- AgMgRhCl6 (P-31c): DFT (r2SCAN) energy spacing of the two uppermost valence bands 0.00 eV
- RbErTe4 (P4/nbm): r²SCAN+rVV10 energy spacing of the two uppermost valence bands 0.77 eV
- SrMg2PtZn (I4mm): DFT (r2SCAN) interband contribution to ε2 at 3 eV 6.5, interband contribution to ε2 at 5 eV 2.7
- Sr2PbSnSe4 (P2/m): r²SCAN+rVV10 formation energy per atom -1.4 eV atom⁻¹
- BiInSe2 (C2/m): r²SCAN+rVV10 (remark: metallic, and in good metals electrons carry most of the heat) B/G 3.33, longitudinal speed of sound 2.92 km s⁻¹, transverse elastic wave velocity vt 1.35 km s⁻¹, average elastic wave velocity vm 1.52 km s⁻¹, Debye temperature θD 146 K, minimum lattice thermal conductivity 0.32 W/(m K)
- V3GaAl (C2/m): DFT (r2SCAN) stiffness coefficient c11 236 GPa, stiffness coefficient c12 85.2 GPa, stiffness coefficient c13 45.8 GPa, stiffness coefficient c22 246 GPa, stiffness coefficient c23 13.1 GPa, stiffness coefficient c33 306 GPa
- Mg2CuAg5 (Pbam): DFT (r2SCAN) DOS at EF 0.30 per eV per atom
- Cr5CoIr6 (Immm): DFT (r2SCAN) ħω_p 3.38 eV, √⟨v_F²⟩ 2.75 ×10⁵ m/s, ρ0λ product 13.0 ×10⁻¹⁶ Ω m², lowest plasma frequency ωp 2.79 eV, largest principal value of ωp 4.24 eV, electrical resistivity times electron mean free path (ρ·λ) for transport along the best axis 8.45 ×10⁻¹⁶ Ω m²
- CsAgUS3 (Cmcm): r²SCAN+rVV10 saturation magnetic polarisation Js 0.14 T
- Ta4NiSi (I422): DFT (r2SCAN) magnitude of the Ni quadrupole coupling constant 13.3 MHz, highest-frequency Ni NQR line 6.67 MHz, electric field gradient Vzz at Si 1.81 ×10²¹ V/m², η of the EFG at Si 0.00
- Pt2ZnIn2 (P-3m1): DFT (r2SCAN) Pt 5d orbital occupancy per atom 9.2, centre of gravity of the occupied Pt 5d states with respect to the Fermi energy -3.35 eV, Zn 3d orbital occupancy per atom 10, centre of gravity of the occupied Zn 3d states with respect to the Fermi energy -7.32 eV, In 5s orbital occupancy per atom 1.1, centre of gravity of the occupied In 5s states with respect to the Fermi energy -6.36 eV
- Ba4SrIn (P4/mmm): DFT (r2SCAN) ħω_p 1.66 eV, √⟨v_F²⟩ 3.87 ×10⁵ m/s, ρ0λ product 79.0 ×10⁻¹⁶ Ω m², lowest plasma frequency ωp 0.07 eV, largest principal value of ωp 2.03 eV, electrical resistivity times electron mean free path (ρ·λ) for transport along the best axis 52.7 ×10⁻¹⁶ Ω m²
- half-Heusler TiCoSb (F-43m): DFT (r2SCAN) Co–Sb nearest-neighbor distance 2.53 Å, Ti–Co nearest-neighbor distance 2.53 Å
- YRhPtAu (Pmmm): DFT (r2SCAN) DOS at EF 0.59 per eV per atom
- Sr2Ti2As2OF2 (I4/mmm): r²SCAN shifted to the HSE06 gap theoretical onset–gap separation (E_onset − E_gap) 0.17 eV, direct-transition absorption onset at α = 10 × 10⁴ cm⁻¹ 0.75 eV, direct absorption coefficient at 589 nm 21 per μm, ideal PCE at 0.5 μm absorber thickness (direct transitions only) 14.6 %
- Co3Cr4(PO4)6 (P-1): r²SCAN+U conduction-band effective mass 4.90 m₀